NiCo4Fe3B4 [Cm], Mn at the Fe position (MnFe) (next to 4 B, 5 Co, 3 Fe and 3 Ni), sublattice concentration 1/9 / optPBE-vdW / density of states within about 0.4 eV of the Fermi level: 0.895 states/eV per atom / spin polarisation near the Fermi level: -40.50 % / net spin moment of the cell: 31.38 μB / largest spin moment on one atom: 2.489 μB